{"formula": "Hf3Pd2Si4", "sg": "C2/m", "xc": "r2SCAN", "density of states at the Fermi level [per eV per atom]": 0.35}